Computed values

ClCrO8S2 (space group C2/m) was studied in r2SCAN+U+rVV10, where its mean Bader basin volume (Cr) equals 7.1 Å³, its mean Bader basin volume (S) equals 3.5 Å³, its mean Bader basin volume (Cl) equals 30.7 Å³ and its mean Bader basin volume (O) equals 14.3 Å³.

Within r2SCAN+rVV10, MnNbTe4 (space group P2/m) is found to have a volume of 27.7 Å³ per atom.